At the HSE level, Sc<sub>2</sub>Au<sub>2</sub>C in R-3m, No. 166 (remark: doubtful: it includes the strain energy of another functional's geometry) shows an E<sub>f</sub> of -0.57 eV per atom. At the GGA-PBEsol level, NbCu<sub>2</sub> in P6/mmm, No. 191 (remark: without LO-TO splitting) shows an ω<sub>max</sub>(Γ) of 254 cm⁻¹. According to TPSSh, Mg<sub>2</sub>ZnSSe<sub>2</sub> in Imm2, No. 44 has a calculated VBM–CBM gap of 3.10 eV. According to r²SCAN, Mo<sub>2</sub>Ge in I4/mmm, No. 139 has a ρ<sub>0λ</sub> within the basal plane of 9.177 10⁻¹⁶ Ω m² and an out-of-plane (c-axis) ρλ product of 9.251 10⁻¹⁶ Ω m².